Computed values

According to r2SCAN+rVV10//rev-vdW-DF2, the elementary step CH$_2$N* + * → CH$_2$* + N* on RuAl(100) with Al termination (remark: the same calculation in rev-vdW-DF2 missed its lab check) has an E$_a$ from the adsorbed reactant of 1.86 eV. According to optB88-vdW//rev-vdW-DF2, BH$_2$OC(CH$_3$)(CHC(CH$_3$)(O))* → BHOC(CH$_3$)(CHC(CH$_3$)(O))* + H* on Mo(110) (remark: the same calculation in rev-vdW-DF2 missed its lab check) has an E$_a$ from the adsorbed reactant of 0.31 eV and an energy of the activated complex relative to the reactant in the gas phase of -2.91 eV.